DFT results

W-Mo compound W2Mo3, film, in (110) orientation,, t ≈ 9 Å, outermost Mo atoms replaced with Co
functional: PBEsol
net spin moment: 0.1 Bohr magnetons per atom

La12AgAu2Zn6Al3 (C2, no. 5)
functional: PET-OMAD-S (machine-learned potential)
remark: doubtful: this method may have relaxed the cell to another structure than the given one
average volume per atom: 25 A^3/atom

pyrite-type PbO2, substitutional manganese on the lead site (MnPb), 1/8 substitution
functional: HSE06
remark: doubtful: it includes the strain energy of another functional's geometry
energy of substitution: -1.4 eV

Au-Al compound Au2Al (Cmc2_1, no. 36), neutral vacancy on the gold sublattice (VAu) (9-fold site), aluminum-rich, 36 atoms/cell
functional: HSE06
remark: doubtful: it includes the strain energy of another functional's geometry
E_f: 0.4 eV